RPBE ΔSCF on r2SCAN+rVV10 geometries run on adsorbate-free Mo (110) facet, surface Mo atom (bonded to H and 10 Mo; level with the adsorbate-free surface's top heavy atom; one of 4 alike) beside reacted C2H4 (split into C2H2 (on Mo) and 2 × H (on Mo)), adsorption density 0.89 nm⁻² (remark: other products may be lower) finished: BE(Mo 3d5/2) relative to the Fermi edge with single-line experimental calibration = 227.70 eV, molybdenum 3d5/2 core-electron binding energy shift (ΔCEBE) from the same level in the substrate = -0.20 eV